Calculated properties

According to rev-vdW-DF2, subsurface P interstitial in Rh(111) (P coverage of 1.8 atoms/nm², most favorable site 2.15 to 4.3 Å beneath the surface) has a vibrational wavenumber of P in the frozen host (lowest of its three modes) of 449 cm-1, a middle of the three vibrational frequencies of P (host atoms fixed) of 451 cm-1 and a wavenumber ν̃ of the highest of three localised phosphorus vibrations in a static lattice of 491 cm-1.